DFT results

compound	symmetry	case	method	remark	net magnetic moment of the simulation cell (spin only) [μ_B]	largest single-site spin moment (m_max) [μ_B]
MgCd4Zn3S8	P3m1	As substituting for S (site 5 of 8), 1 in 24	WC	doubtful: the moment doesn't fit the electron count, so bands are partly filled on this k-mesh	0.749	0.335
Sc2BiSbTe6	Cm	neutral Sc vacancy (site 1 of 2), 30-atom cell	rVV10	doubtful	0.315	0.064
Cs4KCuO2Se	P4/mmm	I substituting for Se, 1 in 4	LDA	doubtful	0.000	0.000
Cu2CdGeTe4	#121	Cr(Cu) defect, 1/8 substitution	r²SCAN	doubtful: the moment doesn't fit the electron count, so bands are partly filled on this k-mesh	4.793	3.997
TiSn4S5Se5	-	P(S) defect (site 1 of 5) in a sheet, 1/10 substitution	HSE03	doubtful	0.000	0.155
K2TaNbO6	#8	Hf(Ta) defect, 1/4 substitution	r²SCAN	doubtful: the moment doesn't fit the electron count, so bands are partly filled on this k-mesh	0.555	0.042
NaH2S2O4	C2	As substituting for S (2-fold site), 1 in 8	WC	-	1	0.727
CaTiN2	Pmmn	Si substituting for N (6-fold site), 1 in 16	LDA	doubtful	0.184	0.034